Calculated properties

Task: estimate the BLYP result for As on the S site (AsS) in Rb2NiS2 (rubidium nickel sulfide) in Immm (25% As-doped).
Answer: total magnetization of the cell 1 μ_B and maximum local spin moment 0.300 μ_B

Q: What does PBEsol give for neutral Br on the Hg site (BrHg) (site 3 of 3) in Hg5O4Br2 in Ibam (44-atom supercell)?
A: The total magnetization of the cell is 0.999 μ_B and the maximum local spin moment is 0.211 μ_B.

Task: estimate the optB86b-vdW result for Cd on the Al site (CdAl) in AlSBr in C2/m (substitution level 1/12).
Answer: total magnetization of the cell 1.002 μ_B and maximum local spin moment 0.346 μ_B

Task: estimate the PBEsol+SOC result for vanadium on the Cu site in CuBC4N4 in P-43m (substitution level 1/4).
Answer: total magnetization of the cell 4 μ_B, maximum local spin moment 2.461 μ_B and maximum on-site orbital magnetic moment (absolute value) 0.090 μ_B

Q: What does HSE12 give for Cl on the O site (ClO) (next to 1 Cr) in In2CrSbO8 in Cmmm (substitution level 1/16)?
A: The total magnetization of the cell is 3 μ_B and the maximum local spin moment is 2.101 μ_B.

Q: What does r2SCAN give for a neutral Tl-site vacancy (VTl) in TlGeF2Br in P-1 (30-atom supercell)?
A: The total magnetization of the cell is 1 μ_B and the maximum local spin moment is 0.187 μ_B.

Q: What does LDA give for P on the Se site (PSe) in Y2CdSe4 (yttrium cadmium selenide) in I4_1/amd (substitution level 1/16) (remark: doubtful)?
A: The total magnetization of the cell is 0.268 μ_B and the maximum local spin moment is 0.134 μ_B.

Q: What does mBEEF give for a neutral H interstitial in SrBPO5 in P3121 (24-atom cell)?
A: The total magnetization of the cell is 1 μ_B.